InGa$_{2}$Al$_{2}$N$_{5}$ (R3m); PET-OMat-S (machine-learned potential); bulk modulus B 162 GPa
KNa$_{4}$I$_{5}$ (R$\bar{3}$m); PET-MAD-S 1.6 (machine-learned potential); bulk modulus B 17 GPa
Mg$_{2}$SiGeO$_{6}$ (C2/m); PBEsol; bulk modulus B 192 GPa
InAl$_{3}$S$_{4}$ (P6$_{3}$mc); HSE06+D3(BJ); bulk modulus B 40 GPa
Ti$_{6}$NbV$_{2}$Zn$_{3}$ (Cmmm); SevenNet-l3i5 (machine-learned potential); bulk modulus B 125 GPa
H$_{5}$NI$_{2}$ (Imm2); PBEsol+D3(BJ); bulk modulus B 16 GPa
Sc$_{2}$Ru$_{2}$Al (Immm); MACE-MPA-0 (machine-learned potential); bulk modulus B 126 GPa
InAuAs2 (P2/m); PET-OMat-S (machine-learned potential); bulk modulus B 42 GPa
Sn$_{3}$PtS$_{4}$Se$_{2}$Te$_{2}$ (P1); rVV10; bulk modulus B 37 GPa
TaAgCu$_{4}$ (F$\bar{4}$3m); PET-OMAD-S (machine-learned potential); bulk modulus B 168 GPa
Ba$_{3}$La (Fm$\bar{3}$m); WC; bulk modulus B 15 GPa
Sc$_{2}$HfRh$_{2}$ (P$\bar{3}$m1); MACE-MPA-0 (machine-learned potential); bulk modulus B 114 GPa
Mg$_{3}$AgCu$_{2}$ (P$\bar{3}$m1); PBEsol; bulk modulus B 75 GPa
VMo$_{3}$ (Fm$\bar{3}$m); PBEsol; bulk modulus B 264 GPa
MgScNiCu (F$\bar{4}$3m); PBEsol; bulk modulus B 99 GPa
Ca$_{4}$AlGa$_{3}$O$_{10}$ (Fmm2); SevenNet-l3i5 (machine-learned potential); bulk modulus B 117 GPa
AuCu$_{3}$O$_{2}$ (P2); MACE-MPA-0 (machine-learned potential); bulk modulus B 93 GPa
ScNb$_{2}$Mo (Immm); PET-MAD-S 1.6 (machine-learned potential); bulk modulus B 127 GPa
Mg$_{3}$Y$_{3}$Zn$_{2}$Al (P$\bar{6}$2m); PBEsol; bulk modulus B 59 GPa
Ta$_{2}$NbAsP$_{2}$ (Amm2); MACE-MPA-0 (machine-learned potential); bulk modulus B 201 GPa
BaCuAgSnS$_{3}$Se (P1); PET-MAD-S 1.6 (machine-learned potential); bulk modulus B 36 GPa
ZrNiSi$_{2}$ (P4/nmm); HSE06; bulk modulus B 144 GPa
Lu$_{3}$S$_{2}$ (R$\bar{3}$m); HSE06; bulk modulus B 80 GPa
YNiSi (P$\bar{6}$m2); r²SCAN (remark: doubtful: it relaxed to a cell whose proportions differ from the given one's by over 8%); bulk modulus B 112 GPa